DFT results

[DFT (r2SCAN)] Sr2SiS4 (P21/m) (remark: has imaginary modes): largest imaginary phonon frequency = -31 cm^-1, upper limit of the phonon spectrum = 573 cm^-1, highest longitudinal-optic mode frequency at the Brillouin zone centre = 573 cm^-1
[DFT (r2SCAN)] Sc₄C₃ (I4̄3d), evaluated at temperature T = 600 K: median mean free path of heat-carrying phonons = 8.5 nm, median speed of heat-carrying phonons = 3.7 km s⁻¹, thermal-conductivity-weighted median phonon lifetime = 1.9 ps
[DFT (r2SCAN)] CuV₃O₈ (Cm): magnetization M = 0.0 Bohr magnetons per atom
[r²SCAN + spin-orbit coupling] Ca₄Bi₆O₁₃ (Amm2), mobile holes (h⁺): largest ratio of power factor to scattering time at 300 K = 6.9 ×10¹⁰ W/(m K² s), largest ratio of power factor to scattering time at 600 K = 11 ×10¹⁰ W/(m K² s), largest ratio of power factor to scattering time at 900 K = 14 ×10¹⁰ W/(m K² s)
[r²SCAN+U and HSE06] alpha-Sr2CrO4 (I4/mmm): high-frequency relative permittivity = 4.73, ionic contribution to the dielectric constant = 23.4, refractive index = 2.17, optical birefringence = 0.032, below-gap reflectance = 0.137, electronic polarizability αe = 12.1 Å³ per formula unit
[DFT (r2SCAN)] YNiB₄ (I4/mmm): ħω_p,a = 2.7 eV, c-axis plasma frequency = 2.9 eV
[r²SCAN+rVV10] Hg₄CdS₅ (P3m1) (remark: without LO-TO splitting): top zone-centre optical mode = 294 cm^-1
[r²SCAN+U] Ca₄NiO₆ (R3̄c), evaluated at temperature T = 300 K: ω at 50% κph accumulation (100 nm grains) = 111 cm^-1, ω at 90% κph accumulation (100 nm grains) = 314 cm^-1
[r²SCAN+U] MgNi2AsO6 (P1), at 300 K: median mean free path of heat-carrying phonons = 61 nm, median speed of heat-carrying phonons = 4.1 km s⁻¹, thermal-conductivity-weighted median phonon lifetime = 13 ps
[r²SCAN and HSE06] AgSeO₄ (C2/c): high-frequency relative permittivity = 3.73, ionic contribution to the dielectric constant = 2.65, refractive index = 1.93, optical birefringence = 0.320, below-gap reflectance = 0.101, electronic polarizability αe = 10.6 Å³ per formula unit
[DFT (r2SCAN)] Ba₂LaF₈ (Immm) (remark: has imaginary modes): largest imaginary phonon frequency = -79 cm^-1
[DFT (r2SCAN)] Zn₂Si₂As₃P (C2) (remark: signs depend on the cell's orientation): e34 coefficient = 0.06 C m⁻², e36 coefficient = 0.02 C m⁻²
[DFT (r2SCAN)] Rb₃AlO₃ (C2/m): Al–O nearest-neighbor distance = 1.76 Å, Rb–O nearest-neighbor distance = 2.73 Å
[r²SCAN+rVV10] AgBiP₂Se₆ (R3̄): percent a-axis strain at 1% volumetric strain = 0.15, percent change in lattice parameter c per 1% change in volume = 0.71
[DFT (r2SCAN)] Ca₃La₃(BO₃)₅ (P6₃mc): position of the strongest Raman peak = 351 cm^-1, integrated intensity of the strongest Raman line as a percentage of the total = 9, scattering efficiency of the most intense Raman band = 16 ×10⁻⁹ per cm per sr, sum of the scattering efficiencies of all Raman lines = 180 ×10⁻⁹ per cm per sr, average electronic contribution to the dielectric constant = 3.42
[r²SCAN+U] NbVO₄ (P2/c), evaluated at temperature T = 600 K: median mean free path of heat-carrying phonons = 12 nm, median speed of heat-carrying phonons = 3.6 km s⁻¹, thermal-conductivity-weighted median phonon lifetime = 3.0 ps
[DFT (r2SCAN)] LaCuO₃ (Ama2): high-frequency relative permittivity = 6.16, ionic contribution to the dielectric constant = 7.55, refractive index = 2.48, optical birefringence = 0.635, below-gap reflectance = 0.181, electronic polarizability αe = 10.5 Å³ per formula unit
[r²SCAN and r²SCAN+rVV10] BaAgAuGeS₄ (C2) (remark: signs depend on the cell's orientation): ionic contribution to the clamped EO tensor element r43 = 2.48 pm/V, ionic contribution to the clamped EO tensor element r61 = -4.36 pm/V, ionic contribution to the clamped EO tensor element r32 = 1.09 pm/V, ionic contribution to the clamped EO tensor element r22 = 0.70 pm/V, ionic contribution to the clamped EO tensor element r12 = -1.12 pm/V, ionic contribution to the clamped EO tensor element r41 = -1.07 pm/V
[r²SCAN+rVV10] Ca₅SnSe₆ (C2/m), evaluated at temperature T = 600 K: ω at 50% κph accumulation (100 nm grains) = 56 cm^-1, ω at 90% κph accumulation (100 nm grains) = 138 cm^-1
[HSE06 + spin-orbit coupling] InO (I4/mmm): Sa (undoped, 900 K) = -833 μV/K, Seebeck coefficient Sc of the undoped material at 900 K = -99 μV/K
[DFT (r2SCAN)] lanthanum hydride oxide (P4/nmm) (remark: without LO-TO splitting): top zone-centre optical mode = 1014 cm^-1
[r²SCAN+rVV10] MgCdTeSe (R3m), evaluated at temperature T = 300 K: κph = 6.6 W/m-K, isotopically pure lattice thermal conductivity = 6.7 W/m-K, lattice thermal conductivity at a crystallite size of 100 nm = 3.6 W/m-K, lattice thermal diffusivity (D_lat) = 5.0 mm²/s, isochoric heat capacity per unit volume = 1.30 MJ/(m³ K), anharmonic phonon line width in % of frequency (heat-capacity-weighted average) = 1.5
[DFT (r2SCAN)] Mg₂Se₃O₈ (C2/c): per-axis rms displacement of Mg atoms from equilibrium at 0 K = 0.053 Å, per-axis rms displacement of Se atoms from equilibrium at 0 K = 0.041 Å, per-axis rms displacement of O atoms from equilibrium at 0 K = 0.060 Å
[r²SCAN + spin-orbit coupling] MgAu2O4 (I41/a), holes: S (600 K, doping 1e+18 cm⁻³) = 778 μV/K, S (600 K, doping 1e+19 cm⁻³) = 579 μV/K, S (600 K, doping 1e+20 cm⁻³) = 383 μV/K, S (600 K, doping 1e+21 cm⁻³) = 189 μV/K